According to GFN1-xTB (tight binding), InGaAlAs3 in Fdd2 has a bulk modulus of 57 GPa.